Simulation summary

When the (010) surface of Sr3Sc2O6 (Cmce) is calculated with r²SCAN, the E$_{surf}$ is 0.87 J/m².
We ran r2SCAN+U on Mo3O5 (P-3c1) and found that its calculated E$_{gap}$ is 1.39 eV.
We ran r²SCAN on RuRe$_{2}$O$_{6}$ (P4$_{2}$/mnm) and found that its B$_{0}$ is 298 GPa.
When Cd$_{2}$AsI (I-42d) is calculated with r2SCAN+rVV10, the magnetization M is 0.00 μB/atom.
When Ni$_{2}$TeO$_{6}$ (P312) is calculated with r²SCAN, the elastic shear modulus is 33 GPa and the Young's modulus is 82 GPa.
We ran LAK on BaSi2 (P21/m) and found that its calculated E$_{gap}$ is 1.65 eV. In experiments on BaSi2 (phase not stated), the band gap is 1.3 eV (indirect, approximate).
When Co$_{6}$Ir (R-3m) is calculated with r²SCAN, the V/N is 11.6 Å³/atom.
When Zn$_{2}$Fe$_{7}$O$_{12}$ (Imm2) is calculated with r2SCAN+U, the maximum local magnetic moment is 4.02 Bohr magnetons, the spontaneous magnetization is 1.33 T and the energy by which FM order is favored over the best competing order is -46 meV per magnetic atom.